DFT results

compound & space group & system & method & density of states within about 0.2 eV of the Fermi level [states/eV per atom] \\
\hline
CaLaPd4Ge2 & P-6m2 & (11-20) surface, 10.9 Å film & vdW-DF3-opt1 & 0.664 \\